[DFT-r2SCAN] Yb3AuIn3Ge2 (space group P-62m) (remark: doubtful): density of states N(E) averaged over approximately EF ± 0.2 eV = 1.181 states/eV per atom